Computed values

At the PBEsol level, MoNTi in Imma, #74 shows a volume of 12 Å³/atom.
According to r2SCAN, Al2Ni3PdTi2 in P-4m2, #115 (shear strain of +1.5% between the [001] and [100] directions) has a density of states within about 0.2 eV of the Fermi level of 0.775 states/eV per atom, an energy relative to the unstrained cell of 0.487 meV/atom and a shear stress of 1.058 GPa.